DFT-PBEsol predicts that monoclinic K<sub>2</sub>NbS<sub>6</sub>Ta (Pm) has a mixing enthalpy with respect to R3m KNbS<sub>3</sub> and R3m KTaS<sub>3</sub> of -0.282 meV/atom.